bare W(110), reaction WCl5 → WCl4* + Cl* at a full inhibitor layer of acetic acid (bound by AcOH → C2H3O2* + ½ H2; 7.4 per nm²), less one molecule per cell,, 1.48 nm² cell, gas at 10 Pa
functional: transition-state theory on r2SCAN+rVV10
remark: not checked against measurements; each molecule is taken to wait as the bound ion; the adsorbed precursor is ionized, so this holds only at about one per cell; the inhibitors move aside, over an unknown barrier; with estimated vibrations
log10 of the frequency factor for reaction of the adsorbed molecule in s⁻¹ at 400 °C: 12.6
log10 of the rate constant from the adsorbed state in s⁻¹ at 400 °C: -1.7

bare copper(111), reaction Hf(NMe2)4 → Hf(NMe2)3* + NMe2* (Hf(NMe2)4 = tetrakis(dimethylamido)hafnium) at a full inhibitor layer of pyrrole (bound by pyrrole → C4H4N* + ½ H2; 4.0 per nm²), less one molecule per cell,, 1.48 nm² periodic slab, gas held at 10 Pa
functional: transition-state theory on r2SCAN+rVV10
remark: not checked against measurements; from a constrained structure, not a true saddle; the inhibitors move aside, over an unknown barrier; with estimated vibrations
log10 of the frequency factor for reaction of the adsorbed molecule in s⁻¹ at 250 °C: 13.1
log10 of the rate constant from the adsorbed state in s⁻¹ at 250 °C: 8.8

bare Ru(0001), reaction [C6H17N2Si]* + Hf(NMe2)4 → NMe2* + [C6H17N2Si]Hf(NMe2)3* (Hf(NMe2)4 = tetrakis(dimethylamido)hafnium) at a full inhibitor layer of bis(dimethylamino)dimethylsilane (bound by SiMe2(NMe2)2 → SiC6H17N2* + ½ H2; 1.9 per nm²), 1.57 nm² cell, gas at 10 Pa
functional: transition-state theory on r2SCAN+rVV10
remark: not checked against measurements; from a constrained structure, not a true saddle; with estimated vibrations
log10 of the frequency factor for reaction of the adsorbed molecule in s⁻¹ at 250 °C: 8.6
log10 of the rate constant from the adsorbed state in s⁻¹ at 250 °C: -12.8

amorphous SiO2 with 4.1 OH/nm², reaction O-H* + Ru(dmbd)(CO)3 → O-Ru(CO)3(dmbd·H)* (Ru(dmbd)(CO)3 = tricarbonyl(2,3-dimethylbutadiene)ruthenium) at a full inhibitor layer of acetic acid (bound by AcOH + OH* → C2H3O2* + H2O; 3.4 per nm²), 1.45 nm² periodic slab, gas held at 10 Pa
functional: transition-state theory on r2SCAN+rVV10
remark: not checked against measurements; one patch of a glass that a learned potential made; the slab has a lower form; with estimated vibrations
log10 of the frequency factor for reaction of the adsorbed molecule in s⁻¹ at 250 °C: 14.1
log10 of the rate constant from the adsorbed state in s⁻¹ at 250 °C: -12.0

amorphous Al2O3 with 7.2 OH/nm², reaction O-H* + Ru(EtCp)(dmpd) → O-Ru(dmpd)* + EtCpH (Ru(EtCp)(dmpd) = (2,4-dimethylpentadienyl)(ethylcyclopentadienyl)ruthenium), 1.11 nm² periodic slab, gas held at 10 Pa
functional: transition-state theory on r2SCAN+rVV10
remark: this method missed its lab check on sticking probabilities; crowded by its periodic images; one patch of a glass that a learned potential made; the slab has a lower form; with estimated vibrations
log10 of the frequency factor for reaction of the adsorbed molecule in s⁻¹ at 250 °C: 11.7
log10 of the rate constant from the adsorbed state in s⁻¹ at 250 °C: -4.4

clean TiN(100), reaction triazole → C2H3N3* (with its ring open; triazole = 1,2,4-triazole), 1.16 nm² periodic slab, gas held at 10 Pa
functional: transition-state theory on r2SCAN+rVV10
remark: this method missed its lab check on sticking probabilities; with estimated vibrations
log10 of the frequency factor for reaction of the adsorbed molecule in s⁻¹ at 250 °C: 12.9
log10 of the rate constant from the adsorbed state in s⁻¹ at 250 °C: 2.3

bare Mo(110), reaction pyrrole → NC4H4* + H* (by N-H scission), 1.12 nm² cell, gas at 10 Pa
functional: transition-state theory on r2SCAN+rVV10
remark: this method missed its lab check on sticking probabilities; with estimated vibrations
log10 of the frequency factor for reaction of the adsorbed molecule in s⁻¹ at 250 °C: 13.6
log10 of the rate constant from the adsorbed state in s⁻¹ at 250 °C: 6.4

amorphous Si3N4 surface with 4.3 NH2 nm⁻² and 4.3 NH nm⁻², reaction N-H* + MoO2Cl2 → N-MoO2Cl* + HCl at a full inhibitor layer of HCOOH (bound by HCOOH + NH2* → CHO2* + NH3; 4.3 per nm²), 1.16 nm² periodic slab, gas held at 10 Pa
functional: transition-state theory on r2SCAN+rVV10
remark: not checked against measurements; an unconfirmed saddle; its edge-sharing tetrahedra may be unusually reactive; one patch of a glass that a learned potential made; the slab has a lower form; with estimated vibrations
log10 of the frequency factor for reaction of the adsorbed molecule in s⁻¹ at 400 °C: 13.2
log10 of the rate constant from the adsorbed state in s⁻¹ at 400 °C: 4.7

amorphous TiO2 with 4.1 OH/nm², reaction MoCl5 → MoCl4* + Cl* at a full inhibitor layer of butanethiol (bound by BuSH + OH* → C4H9S* + H2O; 2.7 per nm²), 1.46 nm² periodic slab, gas held at 10 Pa
functional: transition-state theory on r2SCAN+rVV10
remark: not checked against measurements; from a constrained structure, not a true saddle; one patch of a glass that a learned potential made; with estimated vibrations
log10 of the frequency factor for reaction of the adsorbed molecule in s⁻¹ at 400 °C: 13.2
log10 of the rate constant from the adsorbed state in s⁻¹ at 400 °C: 5.6

amorphous HfO2 with 6.7 OH per nm², reaction O-[C5H13O2Si]* + MoO2Cl2 → O-MoOCl2(O[C5H13O2Si])* at a full inhibitor layer of trimethoxy(propyl)silane (bound by Si(nPr)(OMe)3 + H* → SiC5H13O2* + CH4O; 2.5 per nm²), 1.19 nm² cell, gas at 10 Pa
functional: transition-state theory on r2SCAN+rVV10
remark: not checked against measurements; an unconfirmed saddle; one patch of a glass that a learned potential made; with estimated vibrations
log10 of the frequency factor for reaction of the adsorbed molecule in s⁻¹ at 400 °C: 11.7
log10 of the rate constant from the adsorbed state in s⁻¹ at 400 °C: 4.5